Simulation summary

formula & space group & system & method & remark & result \\
\hline
β-Si3N4(0001) with 6.0 NH2 and 6.0 NH per nm² & - & etch step (*N)SiF3 + HCl(g) + NH3(g) → *NH + NH3(g) + SiClF3(g) (HCl breaking the last Si-N back bond, with NH3 as the proton's relay; once the site has reacted with 2 HF), 1.50 nm² cell & HSE06-D3(BJ)//r²SCAN+rVV10 & r2SCAN+rVV10 missed its lab check on barriers; a higher saddle may lie on the way; a proton is already shared or passed in the adsorbed state & forward barrier from the adsorbed state 1.40 eV; overall activation energy (maximum energy rise from any state to any later state, desorption included) 1.65 eV \\
bare HfO$_2$($\bar{1}$11) (monoclinic) & - & reaction GaMe3 → GaMe2* + Me* (dissociative adsorption), simulation cell of area 1.31 nm² & r²SCAN+rVV10 & charges from the smooth valence density & total atomic charge from Bader analysis of the atoms that came from the gas, products adsorbed 0.10 e \\
non-crystalline In–Ga–Zn oxide with [In]:[Ga]:[Zn] = 2:1:3 & - & O atom (of a hydroxyl; neighbours Zn at 2.06 Å (which has 4 O), In at 2.08 Å (5 O), Zn at 2.14 Å (5 O); H at 1.037 Å; 1.04 Å from the defect) at interstitial H (charge +1; as a hydroxyl; nearest metals In at 2.4 Å, Zn at 2.4 Å, Zn at 2.5 Å, Zn at 2.6 Å and Zn at 2.7 Å) & r²SCAN with a full core hole & such values missed their lab check; a learned potential made the glass & defect-induced shift of the same atom's O K-edge onset 1.11 eV; defect-induced shift of the same atom's O K-edge absorption centroid 1.23 eV \\
adlayer of CoCp on Co/Si-terminated CoSi2(110) & - & A = 1.62 nm² & rev-vdW-DF2 & - & Φ at 2.5 adsorbates per nm² 4.16 eV; average Bader charge per adsorbate at a coverage of 2.5 nm⁻² -0.19 e; Φ at 3.1 adsorbates per nm² 4.08 eV; average Bader charge per adsorbate at a coverage of 3.1 nm⁻² -0.16 e; Φ at 3.7 adsorbates per nm² 4.09 eV; average Bader charge per adsorbate at a coverage of 3.7 nm⁻² -0.16 e \\
bare hexagonal La2O3(0001) & - & reaction LaCl3(NH3)2* + 3 H* (on O) → La vacancy holding 3 H + LaCl3(NH3)2(g) at a top La atom (originally bonded to 6 O), 1.20 nm² cell & RPBE//r²SCAN+rVV10 & not checked against measurements; a state may be metastable & desorption energy (E$_{des}$) of the etch product 0.83 eV \\
F-covered amorphous SiO$_2$ (4.1 F atoms/nm²) & - & etch step (*O)SiF3 + H(g) → *OH + SiF3(g) (H• breaking the last Si-O back bond, from the O side; once the site has reacted with 2 HF), 1.45 nm² cell, Si site starting with 1.56, 1.57 and 1.57 Å bonds to F and one 1.60 Å bond to O & HSE06-D3(BJ)//r²SCAN+rVV10 & not checked against measurements; one patch of a glass that a learned potential made; one site of one small amorphous model; the surface is metastable, as it has a lower form & ΔE$_{ads}$ before reaction (negative if bound) -0.05 eV; ΔE$_r$ from isolated reactants to desorbed products 0.98 eV \\
elementary step SiH$_3$N(CH$_3$)$_2$(ads) → SiH$_2$N(CH$_3$)$_2$(ads) + H(ads) on N(CH$_3$)$_2$-precovered (3.8 nm⁻²) δ-Ni$_2$Si(100) with Ni termination, indexed in the b < a < c setting & - & A = 1.05 nm² & rev-vdW-DF2 & the surface itself rearranges; the layer rearranges into a higher form than its reference, and a lower one may exist & transition-state Si–H bond length for the bond being broken 2.05 Å; abs(ν$_{imag}$) at the TS, rigid slab 427 cm-1; net atomic Bader charges summed over the adsorbate in the transition state -0.04 e; change in forward activation energy on including zero-point energy -0.06 eV \\
N dopant at the O site of amorphous Ga-Zn-O with cation ratio Ga:Zn = 1:2 & - & mean of the values at the individual sites & HSE06 (relaxed in HSE06) & a learned potential made the glass; not checked against measurements, and a related check on crystals missed & reaction energy ΔE for V_O (charge 0) + ½N$_2$ → filled site (charge -1) with E$_F$ at the conduction band minimum (negative if favourable) -0.07 eV; reaction energy ΔE for V_O (charge +2) + ½N$_2$ → filled site (charge -1) with E$_F$ at the conduction band minimum (negative if favourable) -1.07 eV \\
the aqueous conversion of [Cu(NO3)(OH)(H2O)4] (octahedral, doublet, ligand bound by 1 O) to [Cu(NO3)(OH)(H2O)3] (square pyramidal, doublet, ligand bound by 1 O) & - & balanced by liquid water; ligand, in any protonation state: nitrate & ωB97M-V/SMD//B3LYP-D4 with no outer waters & not checked against measurements & standard Gibbs energy change at 25 °C -10.6 kJ/mol \\
ordered Hf$_{0.5}$Zr$_{0.5}$O$_2$ & Pc, no. 7 & pair made of an Y-for-Hf substitution and an Al-for-Hf substitution (Y$_\text{Hf}$–Al$_\text{Hf}$), polar orthorhombic phase, Hf and Zr in alternate (001) planes, charge -1, spin 1/2, about C1 symmetry, nucleus: Zr with 7 O at 2.02 to 2.33 Å, 2.33 Å from the atom with the most spin & PBEsol on HSE06 geometries & this charge is never the stable one; the isotropic part is numerically unsure by about 3 MHz; the isotropic part lacks core polarization & ⁹¹Zr isotropic hyperfine coupling constant 4.13 MHz \\
one F atom replacing one O atom in amorphous In-Ga-Zn oxide (In:Ga:Zn atomic ratio 10:1:1) & - & oxygen site, original nearest neighbors: Zn 2.03 Å, In 2.13 Å, In 2.16 Å, In 2.37 Å & r2SCAN & a learned potential made the glass; not checked against measurements; one site in one model; includes a lasting rearrangement of the glass & Fermi level, counted upwards from the conduction band minimum, at which the ion takes two electrons and parts into a neutral O vacancy and a distant ion (charge +1) 0.80 eV \\
an extra La atom in amorphous Ti38B25N37 & - & relaxed from the largest voids, mean over sites & r2SCAN & a learned potential made the glass & Bader charge of La at the saddle point of the lowest-barrier hop 1.59 e; V$_{Bader}$(La) at the lowest-barrier saddle point 19.6 Å³; magnetic moment of La at the saddle point of the jump with the lowest migration barrier 0 μB; La nearest-neighbor distance in the transition state of the easiest hop 2.38 Å \\
H⁺ release from aqueous [La(C$_6$H$_6$O$_7$)(H$_2$O)$_7$]⁺ with elimination of H$_2$O to form dissolved [La(C$_6$H$_5$O$_7$)(H$_2$O)$_6$] & - & ligand, in any protonation state: citrate & LC-ωPBE-D3(BJ)/SMD//B3LYP-D4 with no outer waters and a literature proton hydration energy & the same calculation in ωB97M-V/SMD missed its lab check; the method's mean absolute error on like measurements is 4.1 log units & −log₁₀ K$_a$ (T = 25 °C) 3.2 \\
HfO$_2$ (polar orthorhombic Pca2₁) doped with Er on 6.25% of the cation sublattice and charge-balanced by vacancies on 1.56% of O sites & - & ε$_{xx}$ = ε$_{yy}$ = +2% referred to the polar phase's (001) plane, this phase's own lowest-energy orientation, one SQS realization, Hf$_{30}$Er$_2$O$_{63}$ & PBEsol & not checked against measurements & shortest edge length of the pseudo-cubic unit cell 4.974 Å; intermediate pseudocubic lattice parameter 5.132 Å; longest pseudocubic lattice parameter 5.345 Å \\
CuAl$_2$ (copper dialuminide) & I4/mcm, no. 140 & Sc diffusion by exchange with a vacancy, Al-site species + V_Al pair, chemical-potential range cut off by elemental precipitation or spontaneous vacancies, stability against other compounds not imposed & RPBE on r²SCAN geometries & the same calculation in r2SCAN missed its lab check; an upper bound; diffusion in real samples may be far faster & diffusion activation energy at the equilibrium vacancy concentration under Cu-rich conditions 1.61 eV; diffusion activation energy at the equilibrium vacancy concentration under Al-rich conditions 1.83 eV \\
amorphous In-Ga oxide (In:Ga = 3:1) & - & Ga atom (bonded to 4 O; 3.29 Å from the defect) at an O vacancy holding one H (charge -1; as H on metal; the missing O was bonded to 3 In and 1 Ga; nearest metals In at 1.9 Å, In at 2.0 Å, Ga at 2.1 Å, In at 2.7 Å and Ga at 3.7 Å) & LAK on r²SCAN geometries & such values missed their lab check; a learned potential made the glass; it may ionize in a larger cell; metals trap two of the electrons, and in HSE06 such forms are almost never as stable as charge +1 & nuclear quadrupole coupling constant C_Q of ⁷¹Ga 21.7 MHz \\
cluster of 6 Zn atoms on Co(0001) & - & lowest-energy structure found, unreacted with the surface & r²SCAN+rVV10 & this method missed its lab check; a larger cell may hold a lower, longer shape & E$_b$/n relative to isolated adatoms (positive = attractive) 0.15 eV; formation energy per atom with respect to bulk metal -0.23 eV; average energy per atom needed to remove all atoms of the cluster from the surface to vacuum as free atoms 1.91 eV; ΔE of fission into supported clusters of size 4 and 2 0.66 eV; ΔE of fission into supported clusters of size 3 and 3 0.67 eV \\
bare (111)-oriented Rh & - & band of the antisymmetric deformation of CH3 bonded to two Rh (the lower in wavenumber of 2 such; one mode per cell) at the reacting site after the step OMe* → O* + CH3* (earlier: OMe is adsorbed alone), simulation cell of 1.0 nm² & PBEsol & not checked against measurements; the product may have lower forms & integrated IR absorption intensity per cell, polarised along the surface normal 0.0 km/mol \\
corundum-type gallium oxide & - & Ni interstitial (Ni$_\text{i}$), net charge: +2, number of unpaired electrons: 2 & r²SCAN + T-matrix & not checked against measurements; the defect's scattering is probably a little low; a charged defect's resonance can depend on the cell's size; leaves out scattering by the defect's spin or reorientation & lowest resonance frequency in phonon scattering from the phase shifts, including broad resonances 4.0 THz \\
ordered Ga$_{0.5}$Al$_{0.5}$Sb & P$\bar{4}$m2, no. 115 & Ge-for-Al substitution (Ge$_\text{Al}$), alloy with an ordered atomic arrangement & r²SCAN+rVV10 with HSE06 band edges + a hydrogenic model with r²SCAN's band mass & spin-orbit coupling matters here, and is left out; not converged with the cell's size; this method missed its lab check & trap level E$_t$ − E$_v$ (+/0) 1.08 eV; trap depth E$_c$ − E$_t$ (+/0) 0.01 eV \\
Hf (hafnium) & P6$_3$/mmc, no. 194 & Cd diffusion by exchange with a vacancy, occupying the Hf lattice site, associated with a missing Hf atom & optB86b-vdW on r²SCAN geometries & not checked against measurements & migration energy in the (001) plane 0.92 eV; upper bound on the migration barrier for three-dimensional diffusion 1.02 eV; peak energy of the highest impurity–vacancy exchange step, measured from the most strongly bound impurity–vacancy pair 0.92 eV; solute–vacancy binding enthalpy at 0 K (positive when the pair is bound) 0.08 eV \\
reaction TaCp(CO)4* → Ta(cyclo[CCHCHCHCH])(CO)4* + H* on N-terminated ε-TaN(10-11) & - & - & harmonic transition-state theory on optB88-vdW//rev-vdW-DF2 & the same calculation in rev-vdW-DF2 missed its lab check on barriers; a lower path, on which other bonds change too, may exist & log10 of the forward rate coefficient in s⁻¹ at 200 °C 6.8; log10 of the forward rate coefficient in s⁻¹ at 300 °C 7.9; log10 of the forward rate coefficient in s⁻¹ at 400 °C 8.8; log10 of the reactive sticking probability at 300 °C 0.0 \\
AlN (aluminum nitride) & - & pair made of a Ca-for-Al substitution and a Be-for-Al substitution (Ca$_\text{Al}$–Be$_\text{Al}$), most stable geometry for each charge state & r2SCAN & not checked against measurements & lowest principal value of the defect elastic dipole, q = -1, Fermi energy at the valence-band maximum (expansion positive) 1.8 eV; intermediate principal value of the force dipole tensor (elastic dipole, positive for dilation of the crystal) in the -1 charge state, E$_F$ at the valence band top 12.8 eV; most positive principal value of the elastic dipole tensor for charge state -1, Fermi level pinned at the VBM (positive for an expansive defect) 15.4 eV \\
bare W(110) following nitrogen adsorption, 3.5 × 10¹⁴ cm⁻² N added & - & reaction N(g) → N(surface), cell area 0.85 nm² & r²SCAN+rVV10 & this method missed its lab check & mean ΔE$_{rxn}$ from zero up to this coverage -7.07 eV \\